{"formula": "CdZn₃S₂Te₂", "sg": "Cm, monoclinic", "case": "substitutional copper impurity at the zinc site (site 6 of 6), site fraction 1/12", "xc": "PBEsol", "substitution energy [eV]": 0.87}
{"formula": "Rb₄KF₅", "sg": "I4/m, tetragonal", "case": "substitutional cesium impurity at the rubidium site, site fraction 1/12", "xc": "PBEsol", "substitution energy [eV]": 0.08}
{"formula": "PtTe₂", "sg": "P3̄m1, trigonal", "case": "substitutional rhenium impurity at the platinum site, site fraction 1/9", "xc": "r²SCAN", "remark": "doubtful: it includes the strain energy of another functional's geometry", "substitution energy [eV]": 2.05}
{"formula": "Mg₃BN₃", "sg": "P4/mmm, tetragonal", "case": "substitutional nickel impurity at the boron site, site fraction 1/4", "xc": "HSE06", "remark": "doubtful: it includes the strain energy of another functional's geometry", "substitution energy [eV]": 3.15}
{"formula": "α-TeO₂", "sg": "P4₁2₁2, tetragonal", "case": "substitutional iridium impurity at the tellurium site, site fraction 1/8", "xc": "r2SCAN+rVV10", "remark": "doubtful: it includes the strain energy of another functional's geometry", "substitution energy [eV]": 2.82}
{"formula": "LaRh6Ge3As", "sg": "P-6m2", "case": "Zn substituting for Ge, 1 in 9", "xc": "rVV10", "remark": "doubtful: it includes the strain energy of another functional's geometry", "substitution energy [eV]": 0.76}
{"formula": "antifluorite Mg₂Ge", "sg": "Fm3̄m, cubic", "case": "substitutional chlorine impurity at the germanium site, site fraction 1/16", "xc": "LDA", "substitution energy [eV]": 0.21}
{"formula": "Ga₈P₇As", "sg": "Fmm2, orthorhombic", "case": "substitutional antimony impurity at the phosphorus site (site 3 of 3), site fraction 1/14", "xc": "HSE06", "remark": "doubtful: it includes the strain energy of another functional's geometry", "substitution energy [eV]": 1.02}
{"formula": "GaAl₂N₂As", "sg": "P3m1, trigonal", "case": "substitutional mercury impurity at the aluminum site (site 3 of 4), site fraction 1/16", "xc": "rMS-RPBEl", "remark": "doubtful: it includes the strain energy of another functional's geometry", "substitution energy [eV]": 3.32}
{"formula": "NbIr", "sg": "Pmma, orthorhombic", "case": "substitutional titanium impurity at the iridium site (site 1 of 2), site fraction 1/12", "xc": "HSE06", "substitution energy [eV]": 1.44}
{"formula": "CuZn₁₅", "sg": "P6̄m2, hexagonal", "case": "substitutional tin impurity at the zinc site (site 1 of 5), site fraction 1/45", "xc": "PET-OMat-S (machine-learned potential)", "substitution energy [eV]": 0.92}
{"formula": "CaRu4Sn6", "sg": "I-42m", "case": "Ga substituting for Sn (site 1 of 2), 1 in 18", "xc": "r²SCAN", "substitution energy [eV]": 0.51}
{"formula": "BaCuSi", "sg": "P2₁3, cubic", "case": "substitutional cesium impurity at the barium site, site fraction 1/8", "xc": "SOGGA11", "remark": "doubtful: it includes the strain energy of another functional's geometry", "substitution energy [eV]": 2.58}
{"formula": "Mo₆IrCu", "sg": "Pm3̄, cubic", "case": "substitutional lithium impurity at the copper site, site fraction 1/4", "xc": "GAM", "substitution energy [eV]": 1.14}
{"formula": "InGa₂AsSb₂", "sg": "P3m1, trigonal", "case": "substitutional zinc impurity at the gallium site (site 2 of 4), site fraction 1/12", "xc": "PBEsol", "remark": "doubtful", "substitution energy [eV]": 0.31}
{"formula": "CaAl2Se4", "sg": "Cccm", "case": "In substituting for Al, 1 in 12", "xc": "LDA", "remark": "doubtful: it includes the strain energy of another functional's geometry", "substitution energy [eV]": 1.19}
{"formula": "AuCu₂Zn", "sg": "Pmmm, orthorhombic", "case": "substitutional silver impurity at the copper site, site fraction 1/16", "xc": "PBEsol", "substitution energy [eV]": 0.23}
{"formula": "Mg₃HfAu₄", "sg": "P4/mmm, tetragonal", "case": "substitutional cadmium impurity at the magnesium site (site 1 of 2), site fraction 1/12", "xc": "r²SCAN", "substitution energy [eV]": 0.76}
{"formula": "LaCuIn", "sg": "P31m, trigonal", "case": "substitutional zinc impurity at the indium site, site fraction 1/9", "xc": "r²SCAN", "substitution energy [eV]": 0.68}
{"formula": "CdHgTe2", "sg": "P3m1", "case": "Cu substituting for Cd (site 3 of 3), 1 in 9", "xc": "PET-OMAD-S+D3(BJ) (machine-learned potential)", "substitution energy [eV]": 0.97}
{"formula": "Sb₂AsS₂", "sg": "C2/m, monoclinic", "case": "substitutional sodium impurity at the antimony site (5-fold site), site fraction 1/12", "xc": "r2SCAN+rVV10+SOC", "substitution energy [eV]": -0.71}
{"formula": "LiNbO3-type ZnTiO₃", "case": "substitutional platinum impurity at the zinc site, site fraction 1/8", "xc": "HSE06", "substitution energy [eV]": 4.16}
{"formula": "LiNbO3-type ZnSnO₃", "case": "substitutional tellurium impurity at the tin site, site fraction 1/8", "xc": "PBEsol", "substitution energy [eV]": 2.69}
{"formula": "L12 ZrRh3", "sg": "Pm-3m", "case": "Hf substituting for Zr, 1 in 8", "xc": "r²SCAN", "substitution energy [eV]": -0.18}